Computed values

At the BEEF-vdW level, a Ni-for-Al substitution (Ni_Al) in Pt2CuAl [P4/mmm, no. 123] (1/8 substitution) shows a substitution energy of 2.24 eV.
At the MACE-MPA-0 (machine-learned potential) level, Au substituting for Rh (site 1 of 3) in La2Rh5B4 [Fmmm] (1 in 15) shows a substitution energy of 1.76 eV.
At the r²SCAN+rVV10 level, a Br-for-O substitution (Br_O) in rutile vanadium dioxide (1/16 substitution) (remark: doubtful: the cells may differ in a second way, such as a distortion that only some of them made, so their differences needn't come from the stated change) shows a substitution energy of 3.53 eV.
At the optB88-vdW level, an Y-for-Ba substitution (Y_Ba) in BaRh3Ge2 [P6/mmm, no. 191] (1/6 substitution) shows a substitution energy of -0.59 eV.
At the r²SCAN level, Sb substituting for Ti in ZrTi2N4 [Cmcm] (1 in 12) shows a substitution energy of 5.38 eV.
According to LDA, Au substituting for Cu in TiAgCu4 [F-43m] (1 in 16) (remark: doubtful: it includes the strain energy of another functional's geometry) has a substitution energy of 0.04 eV.
According to GGA-PBEsol, S substituting for O (site 1 of 3) in Ruddlesden–Popper Sr3Ti2O7 [I4/mmm] (1 in 28) has a substitution energy of 3.99 eV.
According to HSE, a Ba-for-La substitution (Ba_La) in LaPbO2Cl [P2_1/m, no. 11] (1/6 substitution) (remark: doubtful: it includes the strain energy of another functional's geometry) has a substitution energy of 3.80 eV.
At the r²SCAN level, a Pb-for-As substitution (Pb_As) in a sheet of SnAsTe3 (1/7 substitution) (remark: doubtful: the cells may differ in a second way, such as a distortion that only some of them made, so their differences needn't come from the stated change) shows a substitution energy of -0.87 eV.
According to LDA, a Bi-for-Sb substitution (Bi_Sb) (site 1 of 3) in SbTe [P-3m1, no. 164] (1/24 substitution) (remark: doubtful: it includes the strain energy of another functional's geometry) has a substitution energy of -0.22 eV.
At the optB86b-vdW level, an Al-for-Si substitution (Al_Si) in CuInSiO4 [Imma, no. 74] (1/6 substitution) (remark: doubtful: it includes the strain energy of another functional's geometry) shows a substitution energy of -0.25 eV.
According to r²SCAN+D3(BJ), a W-for-Nb substitution (W_Nb) in NbRu3Si2 [P4/mmm, no. 123] (1/4 substitution) has a substitution energy of 0.56 eV.
According to GGA-PBEsol, a Se-for-N substitution (Se_N) (next to 2 Hf, 2 Nb and 2 Ti) in HfTi2NbN4 [Cmmm, no. 65] (1/16 substitution) (remark: doubtful: two programs disagree under PBEsol) has a substitution energy of 4.81 eV.
At the r²SCAN level, a Pt-for-Co substitution (Pt_Co) in Co2HfSi2 [I4/mmm, no. 139] (1/10 substitution) shows a substitution energy of -0.20 eV.
At the MS1 level, Ag substituting for Hf (8-fold site) in Hf5Ge3 [P63/mcm] (1 in 20) (remark: doubtful: it includes the strain energy of another functional's geometry) shows a substitution energy of 1.86 eV.
According to GGA-PBEsol, Zr substituting for Y (site 1 of 3) in Y5Ag [P4/mmm] (1 in 20) has a substitution energy of 0.31 eV.
At the r²SCAN+rVV10 level, an As-for-Se substitution (As_Se) in K5CoSeO2 [P4/mmm, no. 123] (1/4 substitution) (remark: doubtful: it includes the strain energy of another functional's geometry) shows a substitution energy of 2.54 eV.
At the PET-OMAD-S (machine-learned potential) level, a Zn-for-Al substitution (Zn_Al) in BaMg5Al2 [Immm, no. 71] (1/16 substitution) shows a substitution energy of -0.08 eV.
At the r²SCAN level, an Al-for-Ge substitution (Al_Ge) (site 7 of 7) in ordered Ge0.875Si0.125 [Pm, no. 6] (1/28 substitution) shows a substitution energy of 0.29 eV.
At the rMS-RPBEl level, a Si-for-Bi substitution (Si_Bi) (site 2 of 2) in LiIrBi2O6 [R3, no. 146] (1/6 substitution) (remark: doubtful: it includes the strain energy of another functional's geometry) shows a substitution energy of -2.25 eV.
According to r²SCAN+D4, Cu substituting for Ag in AgNO3 [R-3c] (1 in 6) (remark: doubtful: it includes the strain energy of another functional's geometry) has a substitution energy of 0.08 eV.
At the GGA-PBEsol level, a Ge-for-Bi substitution (Ge_Bi) in YBiO3 [C2/c, no. 15] (1/8 substitution) shows a substitution energy of 0.37 eV.
At the SOGGA level, a Mn-for-In substitution (Mn_In) (site 2 of 2) in diindium pentatelluride (In2Te5) [P1, no. 1] (1/8 substitution) (remark: doubtful: it includes the strain energy of another functional's geometry) shows a substitution energy of 1.06 eV.
According to r²SCAN+SOC, an Al-for-Si substitution (Al_Si) in YRh4Si2 [P4_2/mnm, no. 136] (1/8 substitution) (remark: doubtful: it includes the strain energy of another functional's geometry) has a substitution energy of 0.67 eV.
At the r²SCAN+D3(BJ)-ATM+SOC level, a Cd-for-Mg substitution (Cd_Mg) in ordered Mg0.2Hg0.4Zn0.4Se [I-4m2, no. 119] (1/5 substitution) (remark: doubtful: it includes the strain energy of another functional's geometry) shows a substitution energy of 1.44 eV.
According to GGA-PBEsol, a Lu-for-Mo substitution (Lu_Mo) in A15 Mo3Sn (1/24 substitution) has a substitution energy of -0.02 eV.
At the PET-OMat-S (machine-learned potential) level, a Zn-for-Ni substitution (Zn_Ni) in NiAlGe [F-43m, no. 216] (1/8 substitution) shows a substitution energy of 1.40 eV.
According to SG4, an Ag-for-Cd substitution (Ag_Cd) (site 2 of 3) in ordered Cd0.5Zn0.5Te [C2, no. 5] (1/9 substitution) has a substitution energy of 1.11 eV.
At the r²SCAN+SOC level, a Cu-for-Pt substitution (Cu_Pt) in La6Ir2PtNi [R3, no. 146] (1/4 substitution) (remark: doubtful: it includes the strain energy of another functional's geometry) shows a substitution energy of 2.27 eV.
At the LDA level, a Bi-for-Ge substitution (Bi_Ge) in Sc4Ge2O [I4/mmm, no. 139] (1/10 substitution) (remark: doubtful: it includes the strain energy of another functional's geometry) shows a substitution energy of 0.37 eV.
According to r²SCAN+SOC, a Rh-for-Ir substitution (Rh_Ir) in Ca2La2Ir [P2/m, no. 10] (1/6 substitution) (remark: doubtful: it includes the strain energy of another functional's geometry) has a substitution energy of 0.13 eV.
According to GGA-PBEsol, a Sn-for-In substitution (Sn_In) in LaInAl [P31m, no. 157] (1/9 substitution) has a substitution energy of -0.34 eV.